Simulation summary

When As<sub>2</sub>CaZn<sub>2</sub> (P-3m1, No. 164) is calculated with a search for surface states (r2SCAN) (remark: may differ on a face or cut of like energy), the calculated extent of unoccupied surface states into the band gap is 0.00 eV, the calculated in-gap extent of occupied surface states above the bulk VBM is 0.00 eV and the calculated combined extension of occupied and unoccupied surface states into the gap is 0.00 eV.
When CdGaSbTe (R3m, No. 160) is calculated with a search for surface states (r2SCAN) (remark: may differ on a face or cut of like energy; a narrow gap among heavy atoms, without spin-orbit coupling), the calculated extent of unoccupied surface states into the band gap is 0.00 eV, the calculated in-gap extent of occupied surface states above the bulk VBM is 0.00 eV and the calculated combined extension of occupied and unoccupied surface states into the gap is 0.00 eV.
When CuPrSe<sub>3</sub>Sr (Pnma, No. 62) is calculated with a search for surface states (r2SCAN) (remark: may differ on a face or cut of like energy; 4f levels left out), the calculated extent of unoccupied surface states into the band gap is 0.00 eV, the calculated in-gap extent of occupied surface states above the bulk VBM is 0.80 eV and the calculated combined extension of occupied and unoccupied surface states into the gap is 0.80 eV.
We ran a search for surface states (r2SCAN+rVV10) on HgMgS<sub>4</sub>Zn<sub>2</sub> (I-42m, No. 121) (remark: may differ on a face or cut of like energy) and found that its calculated extent of unoccupied surface states into the band gap is 0.00 eV, its calculated in-gap extent of occupied surface states above the bulk VBM is 0.17 eV and its calculated combined extension of occupied and unoccupied surface states into the gap is 0.17 eV.
When F<sub>2</sub>O<sub>2</sub>Sr<sub>2</sub> (C2/m, No. 12) is calculated with a search for surface states (r2SCAN) (remark: may differ on a face or cut of like energy), the calculated extent of unoccupied surface states into the band gap is 0.15 eV, the calculated in-gap extent of occupied surface states above the bulk VBM is 0.00 eV and the calculated combined extension of occupied and unoccupied surface states into the gap is 0.15 eV.
When calcite-type GaBO3 (R-3c) is calculated with a search for surface states (r2SCAN), the calculated extent of unoccupied surface states into the band gap is 0.28 eV, the calculated in-gap extent of occupied surface states above the bulk VBM is 0.73 eV and the calculated combined extension of occupied and unoccupied surface states into the gap is 1.01 eV.
We ran a search for surface states (r2SCAN+rVV10) on Ag<sub>2</sub>BeS<sub>4</sub>Sn (I-42m, No. 121) (remark: may differ on a face or cut of like energy) and found that its calculated extent of unoccupied surface states into the band gap is 0.00 eV, its calculated in-gap extent of occupied surface states above the bulk VBM is 0.00 eV and its calculated combined extension of occupied and unoccupied surface states into the gap is 0.00 eV.
When InO<sub>3</sub>Sc (R-3, No. 148) is calculated with a search for surface states (r2SCAN) (remark: may differ on a face or cut of like energy), the calculated extent of unoccupied surface states into the band gap is 0.26 eV, the calculated in-gap extent of occupied surface states above the bulk VBM is 0.33 eV and the calculated combined extension of occupied and unoccupied surface states into the gap is 0.58 eV.